GeH4 adsorbed on amorphous Si3N4, surface groups: 4.3 NH2/nm² + 4.3 NH/nm² (A = 1.16 nm² per cell) was studied in r2SCAN+rVV10 (remark: one patch of a glass that a learned potential made; the slab has a lower form), where its change in the surface-normal dipole moment per cell on adsorption, positive if its positive end is on the vacuum side equals -0.10 e Å, its adsorption-energy ZPE correction equals 0.04 eV and its molar entropy of adsorption (harmonic) at 250 °C and 1 bar equals -122 J/(mol K).
Within r2SCAN+rVV10, diethyl disulfide adsorbed on bare Cu(111) surface (A = 0.88 nm² per cell) (remark: crowded by its periodic images) is found to have a change in the surface-normal dipole moment per cell on adsorption, positive if its positive end is on the vacuum side of 0.84 e Å, a work function change upon adsorption of -1.72 eV, an adsorption-energy ZPE correction of 0.00 eV and a molar entropy of adsorption (harmonic) at 250 °C and 1 bar of -172 J/(mol K).
Within r2SCAN+rVV10, NH3 adsorbed on bare Mo(110) surface (A = 1.12 nm² per cell) is found to have a change in the surface-normal dipole moment per cell on adsorption, positive if its positive end is on the vacuum side of 0.44 e Å, a work function change upon adsorption of -0.73 eV, an adsorption-energy ZPE correction of 0.10 eV and a molar entropy of adsorption (harmonic) at 250 °C and 1 bar of -128 J/(mol K).
Methoxytrimethylsilane adsorbed on methylated amorphous SiO2 (a model of SiOCH), with 2.8 Si-CH3 and 1.4 OH per nm² (1.45 nm² cell) was studied in r2SCAN+rVV10 (remark: one patch of a glass that a learned potential made; the slab may have a lower form), where its change in the surface-normal dipole moment per cell on adsorption, positive if its positive end is on the vacuum side equals 0.22 e Å, its adsorption-energy ZPE correction equals 0.06 eV and its molar entropy of adsorption (harmonic) at 250 °C and 1 bar equals -192 J/(mol K).
H2 adsorbed on a full inhibitor layer of ethanol (bound by EtOH + OH* → C2H5O* + H2O; 4.1 per nm²) on a-TiO2 slab with 4.1 surface OH per nm² (A = 1.46 nm² per cell) was studied in r2SCAN+rVV10 (remark: one patch of a glass that a learned potential made), where its change in the surface-normal dipole moment per cell on adsorption, positive if its positive end is on the vacuum side equals -0.01 e Å, its adsorption-energy ZPE correction equals 0.05 eV and its molar entropy of adsorption (harmonic) at 250 °C and 1 bar equals -70 J/(mol K).
Within r2SCAN+rVV10, ethanol adsorbed on amorphous WO3 slab with a surface OH density of 4.1 per nm², modeling the native oxide on tungsten (A = 1.46 nm² per cell) (remark: one patch of a glass that a learned potential made) is found to have a change in the surface-normal dipole moment per cell on adsorption, positive if its positive end is on the vacuum side of 0.44 e Å, an adsorption-energy ZPE correction of 0.08 eV and a molar entropy of adsorption (harmonic) at 250 °C and 1 bar of -183 J/(mol K).
Within r2SCAN+rVV10, WF6 adsorbed on Cu2O(100) with 5.6×10¹⁴ cm⁻² bridging OH (copper native oxide model) (A = 1.43 nm² per cell) is found to have a change in the surface-normal dipole moment per cell on adsorption, positive if its positive end is on the vacuum side of -0.57 e Å, an adsorption-energy ZPE correction of 0.05 eV and a molar entropy of adsorption (harmonic) at 250 °C and 1 bar of -173 J/(mol K).
MoF6 adsorbed on W(110), with half a layer of O in threefold hollows (2×1) (1.13 nm² cell) was studied in r2SCAN+rVV10 (remark: includes a rearrangement of the surface), where its change in the surface-normal dipole moment per cell on adsorption, positive if its positive end is on the vacuum side equals -0.64 e Å, its work function change upon adsorption equals 0.99 eV, its adsorption-energy ZPE correction equals 0.01 eV and its molar entropy of adsorption (harmonic) at 250 °C and 1 bar equals -173 J/(mol K).